formula & case & theory & remark & result \\
\hline
amorphous In-Zn oxide (In:Zn = 2:1) & In atom (bonded to 6 O; 3.95 Å from the defect) at an O vacancy holding one H (charge +1; as H on metal; the missing O was bonded to 3 In; nearest metals In at 2.1 Å, In at 2.2 Å, In at 2.5 Å, Zn at 3.1 Å and Zn at 3.1 Å) & LAK on r2SCAN geometries & such values missed their lab check, which had only other elements; a learned potential made the glass; the sign means little, as η is near 1 & ¹¹⁵In quadrupole coupling C_Q (eQV_zz/h) -161 MHz \\
amorphous In-Zn oxide (In:Zn = 5:1) & In atom (bonded to 6 O; 3.09 Å from the defect) at interstitial H (charge +1; as a hydroxyl; nearest metals In at 2.6 Å, In at 2.6 Å, In at 2.6 Å, In at 2.8 Å and Zn at 2.8 Å) & DFT-r2SCAN & such values missed their lab check, which had only other elements; a learned potential made the glass; includes a lasting rearrangement of the glass & ¹¹⁵In quadrupole coupling C_Q (eQV_zz/h) -151 MHz; EFG tensor asymmetry 0.47 \\